{"formula": "tetragonal BaPdCuSb2", "sg": "P4/nmm, no. 129", "case": "(100) face, t_film = 9.3 Å", "xc": "PBEsol", "E_vac − E_F [eV]": 3.83}
{"formula": "tetragonal NiB", "sg": "I41/amd, no. 141", "case": "(110) face, t_film = 4.1 Å", "xc": "r2SCAN", "E_vac − E_F [eV]": 5.34}
{"formula": "monoclinic TaWS2Se2", "sg": "Cm, no. 8", "case": "2D sheet, 3 ML", "xc": "r2SCAN+D3(BJ)", "remark": "doubtful", "E_vac − E_F [eV]": 5.90}
{"formula": "half-Heusler ScNiBi", "sg": "F-43m, no. 216", "case": "(110) face, t_film = 10.9 Å", "xc": "r2SCAN+SOC", "E_vac − E_F [eV]": 3.76}
{"formula": "SnO2", "case": "In_Sn defect in a sheet, sublattice concentration 1/12", "xc": "r2SCAN", "E_vac − E_F [eV]": 8.50}
{"formula": "tetragonal TlCuF3", "sg": "I4/mcm, no. 140", "case": "(100) face, t_film = 5.9 Å", "xc": "LDA", "E_vac − E_F [eV]": 6.56}
{"formula": "TiZrTaSe6", "case": "sheet", "xc": "WC", "E_vac − E_F [eV]": 5.14}
{"formula": "MnBiO4", "case": "(110)-oriented film, ~8 Å thick, indexed on the ordered crystal's axes, outermost O replaced by Se", "xc": "HSE06", "E_vac − E_F [eV]": 5.61}
{"formula": "orthorhombic Y2RhNiAl", "sg": "Imm2, no. 44", "case": "(100) face, t_film = 8.2 Å", "xc": "HSE06", "E_vac − E_F [eV]": 3.47}
{"formula": "monoclinic CaLa2Ni4Ga2", "sg": "C2/m, no. 12", "case": "(001) face, t_film = 8.0 Å", "xc": "PBEsol", "E_vac − E_F [eV]": 2.62}
{"formula": "tetragonal CaMgYZn", "sg": "P4mm, no. 99", "case": "(110) face, t_film = 12.6 Å", "xc": "LDA", "E_vac − E_F [eV]": 3.29}
{"formula": "LaZrNi2Ge2", "sg": "P-3m1", "case": "(11-20) surface, 6.3 Å film", "xc": "HISS", "E_vac − E_F [eV]": 4.00}
{"formula": "rhombohedral In2AuCoSb2", "sg": "R-3m, no. 166", "case": "(11-20) face, t_film = 8.9 Å", "xc": "r2SCAN+rVV10", "E_vac − E_F [eV]": 4.60}
{"formula": "orthorhombic MgCu2SnSe4", "sg": "Pmn21, no. 31", "case": "(010) face, t_film = 14.0 Å", "xc": "optB88-vdW", "E_vac − E_F [eV]": 5.06}
{"formula": "La2Au4Ag3", "case": "(001)-oriented film, ~7 Å thick, indexed on the ordered crystal's axes, outermost Au replaced by Zn", "xc": "HSE06", "E_vac − E_F [eV]": 3.57}
{"formula": "tetragonal RuRh2", "sg": "I4/mmm, no. 139", "case": "(001) face, t_film = 11.3 Å", "xc": "MS-PBEl", "E_vac − E_F [eV]": 4.66}
{"formula": "tetragonal V5Se4", "sg": "I4/m, no. 87", "case": "(101) face, t_film = 9.2 Å", "xc": "PBEsol", "E_vac − E_F [eV]": 3.88}
{"formula": "DySe", "case": "(001)-oriented film, around 12 Å in thickness", "xc": "r2SCAN", "remark": "doubtful: the cells may be in different spin or electronic states, so their differences needn't come from the stated change", "E_vac − E_F [eV]": 2.21}
{"formula": "monoclinic Ti2V3Si4", "sg": "P21/c, no. 14", "case": "(100) face, t_film = 12.1 Å", "xc": "r2SCAN", "E_vac − E_F [eV]": 4.83}
{"formula": "TaNb2W2Mo", "sg": "Amm2", "case": "(010) surface, 6.8 Å film", "xc": "PBEsol", "E_vac − E_F [eV]": 4.79}
{"formula": "tetragonal Rh3Pt", "sg": "I4/mmm, no. 139", "case": "(100) face, t_film = 5.7 Å", "xc": "vdW-DF-C09", "E_vac − E_F [eV]": 5.17}
{"formula": "monoclinic Au4Sn2Bi3", "sg": "C2/m, no. 12", "case": "(100) face, t_film = 11.8 Å", "xc": "PBEsol", "E_vac − E_F [eV]": 4.15}
{"formula": "tetragonal Hf4CuZn", "sg": "P4/mmm, no. 123", "case": "(110) face, t_film = 8.9 Å", "xc": "TM", "E_vac − E_F [eV]": 4.19}
{"formula": "CaCrO3", "case": "(001) film, about 8 Å thick", "xc": "MVS", "remark": "not the ground state", "E_vac − E_F [eV]": 5.13}
{"formula": "monoclinic PtPdZn4", "sg": "C2/m, no. 12", "case": "(100) face, t_film = 12.2 Å", "xc": "HSE06", "remark": "doubtful", "E_vac − E_F [eV]": 3.79}
{"formula": "tetragonal ReGaSi", "sg": "P4/nmm, no. 129", "case": "(110) face, t_film = 4.5 Å", "xc": "HSEsol", "E_vac − E_F [eV]": 4.53}
{"formula": "SrCa2Zn2", "case": "(100)-oriented film, ~9 Å thick, indexed on the ordered crystal's axes, outermost Ca replaced by Ba", "xc": "r2SCAN", "E_vac − E_F [eV]": 2.44}
{"formula": "orthorhombic SrAgAl2Si", "sg": "Imm2, no. 44", "case": "(100) face, t_film = 4.2 Å", "xc": "HSE06", "E_vac − E_F [eV]": 3.46}
{"formula": "hexagonal MgScAu2", "sg": "P63/mmc, no. 194", "case": "(11-20) face, t_film = 11.3 Å", "xc": "vdW-DF2", "E_vac − E_F [eV]": 3.69}
{"formula": "rhombohedral Sc4Ir2Si", "sg": "R-3m, no. 166", "case": "(0001) face, t_film = 14.6 Å", "xc": "HSE06", "E_vac − E_F [eV]": 2.63}
{"formula": "orthorhombic WCrB", "sg": "Pnma, no. 62", "case": "(100) face, t_film = 8.8 Å", "xc": "r2SCAN+rVV10", "E_vac − E_F [eV]": 4.97}
{"formula": "TaNbPd", "sg": "P4/nmm", "case": "(100) surface, 4.9 Å film", "xc": "WC", "E_vac − E_F [eV]": 3.66}